Computed values

We ran HSE06 hybrid DFT on RbRhF$_{5}$ (Imma) and found that its highest Rh on-site moment magnitude within atom-centered spheres is 0.59 Bohr magnetons.
We ran r2SCAN meta-GGA on LiAuCm$_{4}$O$_{8}$ (Cmmm) and found that its M$_{tot}$ is 0.00 μB per formula unit.